Computed values

Task: estimate the GFN1-xTB (tight binding) result for Ga3AlPAs3 in Pmm2 (+1.5% uniaxial strain parallel to [010]).
Answer: energy relative to the unstrained cell 0.974 meV/atom and uniaxial stress, positive in tension 0.977 GPa

Q: What does MACE-MPA-0+D3(BJ) (machine-learned potential) give for 2H-CuAlO2 in P63/mmc (-3.6% (11-20) biaxial strain)?
A: The energy relative to the unstrained cell is 41.55 meV/atom and the mean in-plane stress, positive in tension is -19.51 GPa.

Q: What does PET-OMAD-S (machine-learned potential) give for CrB-type VB in Cmcm (+1.2% biaxial strain in the (100) plane)?
A: The energy relative to the unstrained cell is 4.599 meV/atom and the mean in-plane stress, positive in tension is 6.881 GPa.

Q: What does AM05 give for InSnF5 in Immm (-1.5% (001) biaxial strain)?
A: The energy relative to the unstrained cell is 3.122 meV/atom and the mean in-plane stress, positive in tension is -1.707 GPa.

Q: What does DFT-PBEsol give for Cu4SnSiS6 in Cm ((001)-plane biaxial strain: -3.6%, cell clamped out of plane)?
A: The energy relative to the unstrained cell is 30.27 meV/atom and the mean in-plane stress, positive in tension is -7.941 GPa.

Q: What does PET-MAD-S 1.6 (machine-learned potential) give for AgAlS2 in P3m1 (-1.5% (0001) biaxial strain)?
A: The energy relative to the unstrained cell is 4.151 meV/atom and the mean in-plane stress, positive in tension is -2.493 GPa.

Task: estimate the rVV10 result for 1T-SnSe2 (+0.75% uniaxial strain parallel to [1-100]).
Answer: energy relative to the unstrained cell 0.355 meV/atom and uniaxial stress, positive in tension 0.561 GPa

Q: What does DFT (LDA) give for ScGaAl2N4 in P3m1 (-0.5% uniaxial strain parallel to [0001])?
A: The energy relative to the unstrained cell is 0.241 meV/atom and the uniaxial stress, positive in tension is -1.224 GPa.

Task: estimate the DFT-PBEsol result for MgIn2HfO6 in R3 (-3% uniaxial strain parallel to [11-20]).
Answer: energy relative to the unstrained cell 6.461 meV/atom and uniaxial stress, positive in tension -5.527 GPa

Task: estimate the WC result for TiSiC2 in R3m (+1% uniaxial strain along [0001], other dimensions held).
Answer: energy relative to the unstrained cell 1.322 meV/atom and uniaxial stress, positive in tension 3.663 GPa

Task: estimate the rMS-RPBEl result for half-Heusler TiPtGe in F-43m (+1% uniaxial strain parallel to [111]).
Answer: energy relative to the unstrained cell 1.147 meV/atom and uniaxial stress, positive in tension 2.266 GPa

Q: What does SevenNet-l3i5 (machine-learned potential) give for ErFe2Si2 in I4/mmm (+2% (001) biaxial strain)?
A: The energy relative to the unstrained cell is 9.018 meV/atom and the mean in-plane stress, positive in tension is 4.989 GPa.